Calculated properties

formula, system, functional, remark, quadrupole interaction constant C_Q of the ⁷¹Ga nucleus [MHz], η_Q
amorphous oxide with a metal composition of In:Ga:Zn = 3:2:1, "Ga atom (neighbours O at 1.82, 1.93, 2.00 and 2.15 Å; H at 1.62 Å; nearest metal In at 2.92 Å; 1.62 Å from the defect) at an O vacancy holding one H (charge +1; as H on metal; the missing O was bonded to 2 In, 1 Ga and 1 Zn; nearest metals Ga at 1.8 Å, Zn at 2.1 Å, In at 2.2 Å, In at 2.5 Å and In at 3.4 Å)", DFT-r2SCAN, such values missed their lab check; a learned potential made the glass, -29.4, 0.17